DFT results

ordered Sr₀.₅Ca₀.₅Si₂ (space group #164); r2SCAN; density 2.96 g/cm³; energy above competing phases 16 meV/atom; cohesive energy 4.17 eV/atom; states at Fermi level 0.16 per eV per atom
zircon-type LuAsO₄, start: r²SCAN; GW (G0W0 from r2SCAN); theoretical band gap 7.05 eV
LuCu₆In₆ (space group #71); r2SCAN; width of the hyperbolic range of photon energy 0.00 eV; chroma C* 3; lightness L* 83; redness a* -2; yellowness b* -2; least plasma energy over polarisations 5.08 eV
VIrBe4 (space group F-43m); r2SCAN, from the Fermi surface; mean plasma frequency 3.56 eV
TiVO₃ (space group #148); harmonic phonons (r2SCAN+U, with PBEsol+U's Born charges); lowest optical phonon at Γ (negative if imaginary) by r2SCAN+U 210 cm⁻¹; highest phonon at Γ without the LO shift by r2SCAN+U 634 cm⁻¹; lowest phonon among the waves that double the cell (negative if imaginary) by r2SCAN+U 125 cm⁻¹; most imaginary phonon (negative, or 0 if there is none) by r2SCAN+U 0 cm⁻¹; highest phonon by r2SCAN+U 692 cm⁻¹; mean phonon frequency by r2SCAN+U 377.7 cm⁻¹
CaRu2C2 (space group Fddd), temperature: 1600; PET-MAD corrected by r2SCAN; difference between the largest and the smallest expansion along the cell's axes, from 300 K to 1600 K, in dynamics under a potential corrected by DFT 11.4 10⁻⁶/K
Cs₂Te₃ (space group #36); Boltzmann equation in the hybrid HSE06; share of the lattice thermal conductivity that is tunnelling between modes at 300 K by the Boltzmann equation in HSE06 26.62 %; ratio of the best direction's lattice thermal conductivity to the worst's at 300 K by the Boltzmann equation in HSE06 1.21; lattice thermal conductivity in its worst direction at 300 K by the Boltzmann equation in HSE06 0.24 W/(m K); mean width of the phonons, as a share of their frequency, at 300 K by the Boltzmann equation in HSE06 5.86 %; mean lattice thermal conductivity in HSE06 at 300 K 0.259 W/(m K)
MnIrO₄ (space group #65), temperature: 300; r2SCAN; share of the heat-carrying phonons' scattering that is by four-phonon collisions at 300 K by the Boltzmann equation in r2SCAN 3.1 %; free path beyond which half of the heat is carried at 300 K by the Boltzmann equation in r2SCAN 65.8 nm
Ta₄Ru (space group #166); r2SCAN; shear modulus 85 GPa; Young's modulus 226 GPa
(001)-oriented BaTi₄O₉ surface (space group #59); r2SCAN; surface energy 0.61 J/m²
CuHg2BS4 (space group I-4), (103) surface; r2SCAN; surface energy 0.36 J/m²
CsAs₃O₈ (space group #147); HSE06; formation energy -1.33 eV per atom
wurtzite-derived ZnSiN₂; HSE06; static dielectric constant 9.2
SrCa(O2)2 (space group C2); r2SCAN+rVV10; volume 13.7 Å³ per atom
ordered Sb₂Te₁.₅S₁.₅ (space group #160); r2SCAN+D4; net magnetic moment 0.00 μB per atom
Ba₃SiO₅ (space group #140); r2SCAN; lattice thermal conductivity along a at 300 K by the Boltzmann equation in r2SCAN 1.41 W/(m K); lattice thermal conductivity along b at 300 K by the Boltzmann equation in r2SCAN 1.41 W/(m K); lattice thermal conductivity along c at 300 K by the Boltzmann equation in r2SCAN 1.30 W/(m K); free path beyond which half of the heat is carried at 300 K by the Boltzmann equation in r2SCAN 2.0 nm; mean lattice thermal conductivity with one isotope of each element at 300 K by the Boltzmann equation in r2SCAN 1.38 W/(m K); share of the heat-carrying phonons' scattering that is by four-phonon collisions at 300 K by the Boltzmann equation in r2SCAN 25.6 %
ScNi₂Ge (space group #225); r2SCAN, harmonic; lowest optical phonon at Γ (negative if imaginary) by r2SCAN 87 cm⁻¹; highest phonon at Γ without the LO shift by r2SCAN 274 cm⁻¹; lowest phonon among the waves that double the cell (negative if imaginary) by r2SCAN 61 cm⁻¹; most imaginary phonon (negative, or 0 if there is none) by r2SCAN 0 cm⁻¹; top of the phonon spectrum by r2SCAN 283 cm⁻¹; mean phonon frequency by r2SCAN 162 cm⁻¹
Li6MgAl2 (space group Pnnm); r2SCAN; root-mean-square Fermi velocity 6.68 10⁵ m/s; plasma frequency along a 4.60 eV; plasma frequency along b 4.16 eV; plasma frequency along c 5.79 eV
Mg₂Ge₃O₈ (space group #12); AMSET without the carriers' screening of phonons (r2SCAN's bands fitted to HSE06's, with spin-orbit coupling); mobility of electrons at 900 K by AMSET 13 cm²/(V s); peak power factor with electrons at 900 K by AMSET 2.2 μW/(cm K²); Seebeck coefficient with 10¹⁹ electrons per cm³ at 900 K by AMSET -278 μV/K; peak figure of merit with electrons at 900 K for an assumed lattice 0.17; mobility of electrons at 900 K by AMSET along the second-best axis 14 cm²/(V s); rate at which polar phonons scatter electrons in the pure crystal at 900 K 363.9 per ps
SrAl₂SiO₃N₂ (space group #19); r2SCANh; formation energy -2.58 eV per atom
ordered Ge₀.₅Si₀.₅S₂ (space group #82); r2SCANh; theoretical band gap 3.52 eV
BiMoO₄ (space group #63); Boltzmann equation in r2SCAN; share of the lattice thermal conductivity that is tunnelling between modes at 300 K by the Boltzmann equation in r2SCAN 13.19 %; mean width of the phonons, as a share of their frequency, in r2SCAN at 300 K 3.3 %
chalcopyrite MgSiAs2 (space group I-42d), temperature: 300, grain: 20; PBEsol; lattice thermal conductivity along c at 300 K by the Boltzmann equation in PBEsol 10.90 W/(m K)
Cu₂HgSiTe₂Se₂ (space group #42); r2SCAN+rVV10; density 6.42 g/cm³; energy above competing phases 37 meV/atom; cohesive energy 3.25 eV/atom
Mg₃WN₄ (space group #31); HSE06; theoretical least direct gap 5.02 eV; theoretical band gap with spin-orbit coupling 4.83 eV; density 5.07 g/cm³; energy above competing phases -106 meV/atom
K₂AgAu (space group #38); r2SCAN; formation energy -0.14 eV per atom
Ba4Cu2O7 (space group P21/c); r2SCAN+U; theoretical band gap 0.97 eV
Y₅Ge₃ (space group #193); r2SCAN; volume 25.2 Å³ per atom
Ni (space group Fm-3m), (331) surface; r2SCAN; surface energy 2.46 J/m² [experiment: Ni (Fm-3m): mean surface energy 1.86 J/m² (in ultra high vacuum or helium)]
alpha-Zn₂V₂O₇ (space group #15); Boltzmann equation in r2SCAN; share of the lattice thermal conductivity that is tunnelling between modes at 300 K by the Boltzmann equation in r2SCAN 23.43 %; ratio of the best direction's lattice thermal conductivity to the worst's at 300 K by the Boltzmann equation in r2SCAN 1.34; lattice thermal conductivity in its worst direction at 300 K by the Boltzmann equation in r2SCAN 2.06 W/(m K); mean width of the phonons, as a share of their frequency, at 300 K by the Boltzmann equation in r2SCAN 4.23 %; mean lattice thermal conductivity at 300 K by the Boltzmann equation in r2SCAN 2.40 W/(m K)
GaAs; a fit to the RPA's screening (on r2SCAN's bands); inverse range of the screening 1.20 Å⁻¹
Zr₅Te₄ (space group #87); r2SCAN, from the optical spectrum; plasma energy of the free electrons 2.49 eV